Calculated properties

Zr4N3 [C2/m], neutral N vacancy (site 2 of 2), 42-atom cell, Zr-rich by PBEsol -> ΔEf 0.07 eV
Li2TlAlSe4 [I-4], neutral Se vacancy, 32-atom cell, from the pure elements by HSE06 (remark: doubtful: it includes the strain energy of another functional's geometry) -> ΔEf 2.06 eV